Mo4PtB4 (P2221) was studied in GGA-PBE, where its net magnetic moment μ equals 0.00 μB/atom.
Within GGA-PBE, BaBe2P2 (Pnma) is found to have a net magnetic moment μ of 0.00 μB/atom.
K6O(CO3)2 (R-3) was studied in r²SCAN, where its net magnetic moment μ equals 0.00 μB/atom.
La2Cu2I (P-6m2) was studied in GGA-PBE, where its net magnetic moment μ equals 0.00 μB/atom.
Within GGA-PBE, LaAuTe (P-62m) is found to have a net magnetic moment μ of 0.00 μB/atom.
In the lab, ErPd2Si (Pnma) shows a saturation moment per atom of 1.66 μB (Fe3C type). ErPd2Si (Pnma) was studied in GGA-PBE (remark: 4f moments left out), where its net magnetic moment μ equals 0.00 μB/atom.
Within r2SCAN+rVV10, Rb2AgIrCl6 (Fm-3m) is found to have a net magnetic moment μ of 0.00 μB/atom.
AgI2 (R-3m) was studied in GGA-PBE, where its net magnetic moment μ equals 0.00 μB/atom.
ZrTaOs2Ir4 (I4/mmm) was studied in GGA-PBE, where its net magnetic moment μ equals 0.00 μB/atom.
Within r2SCAN+rVV10, RbCrMo2O8 (P-3) (remark: the magnetic order is undecided) is found to have a net magnetic moment μ of 0.25 μB/atom.
Within GGA-PBE, chalcopyrite zinc tin diphosphide (I-42d) is found to have a net magnetic moment μ of 0.00 μB/atom.
Within r²SCAN, La2Tc3O9 (P-3m1) is found to have a net magnetic moment μ of 0.00 μB/atom.
Within r²SCAN, NdSBr (P21/c) (remark: 4f moments left out) is found to have a net magnetic moment μ of 0.00 μB/atom.
Within HSE, Ca2ZnWO6 (I4/m) is found to have a net magnetic moment μ of 0.00 μB/atom.
Within r²SCAN, Eu3Al2P4 (C2/c) is found to have a net magnetic moment μ of 2.33 μB/atom.
Zr2Co3Al (P-3m1) was studied in r²SCAN, where its net magnetic moment μ equals 0.33 μB/atom.